Simulation summary

When the reaction Si-N + H2 → Si-H + H-N of one molecule with one Si-N bond in hydrogenated silicon-rich silicon nitride (SRN, a-SiN:H, H atomic fraction 13%) represented by Si52N56H16 (on average for 3 bonds taken as representative) is calculated with r2SCAN+rVV10 (remark: this method missed its lab check on reaction energies; the glass is a bond-switching model; at some sites the attacked bond doesn't fully break), the reaction energy relative to the gas-phase molecule and the pristine glass (negative = exothermic) is 1.11 eV. We ran optB88-vdW//rev-vdW-DF2 on the reaction Ni(dmap)* → Ni(CH3N(CH2)CH2CH(CH3)O)* + H* on Ni-terminated δ-Ni2Si(100) (axes b < a < c) (dmap: 1-dimethylamino-2-propoxide) (remark: this method puts whole depositions too far uphill) and found that its surface reaction energy ΔE, each adsorbate in its own cell is 0.71 eV. When the reaction cyclo[CCCHCHCH]* → CCHCHCHC* on Si-terminated C49-TiSi2(021) (axes a < c < b) is calculated with RPBE//rev-vdW-DF2 (remark: not checked against measurements), the surface reaction energy ΔE, each adsorbate in its own cell is 0.23 eV. We ran r2SCAN+rVV10//rev-vdW-DF2 on the surface dissociation step C2H6(ad) → 2 CH3(ad) on Al3Sc(111), Al/Sc termination (remark: not checked against measurements) and found that its surface reaction energy ΔE, each adsorbate in its own cell is 0.06 eV. We ran HSE06-D3(BJ)//r2SCAN+rVV10 on the reaction O-H* + MoO2Cl2 → O-MoO2Cl* + HCl at a full inhibitor layer of butylphosphonic acid (bound by BuPO3H2 + OH* → PC4H10O3* + H2O; 3.4 per nm²) on amorphous SiO2 surface with an OH density of 4.1 nm⁻² (1.45 nm² periodic slab model) (remark: not checked against measurements; one patch of a glass that a learned potential made; the separated products may be too high; the slab has a lower form) and found that its reaction energy from the separated reactants to the separated products is 0.85 eV. We ran optB88-vdW//rev-vdW-DF2 on dissociation of cyclo[CH(SiCl3)CHCHCHCH]* into cyclo[CH(SiCl2)CHCHCHCH]* and Cl* on the Ru/Si-terminated (110) slab of CsCl-type RuSi (remark: not checked against measurements) and found that its surface reaction energy ΔE, each adsorbate in its own cell is -0.66 eV. When the conversion of adsorbed CH3CH2OH and adsorbed bromine into adsorbed CH3CH2O and adsorbed HBr on Mo(110) is calculated with optB88-vdW//rev-vdW-DF2 (remark: not checked against measurements), the surface reaction energy ΔE, each adsorbate in its own cell is 0.93 eV. We ran r2SCAN+rVV10//rev-vdW-DF2 on the surface reaction H2* + Br* → HBr* + H* on the W(110) surface (remark: not checked against measurements) and found that its surface reaction energy ΔE, each adsorbate in its own cell is 1.59 eV.